Simulation summary

* SnCrSe$_{2}$ (I4/mmm, no. 139): DFT-r2SCAN volume 26 Å³ per atom
* ThY$_{3}$H$_{6}$ (R-3m, no. 166): r2SCANh formation energy -0.7 eV per atom
* MnHfSi (Pnma, no. 62): DFT-r2SCAN formation energy -0.7 eV per atom
* SnPd$_{9}$Rh$_{4}$Co$_{6}$ (P4/mmm, no. 123): DFT-r2SCAN bulk modulus 192 GPa